MS-B86bl run on Au₂SbSe (No. 166) finished: calculated electronic band gap = 0.00 eV
PET-OMat-S (machine-learned potential) run on Fe₅Hf₄Y (No. 123) finished: cell volume per atom = 15.9 A^3/atom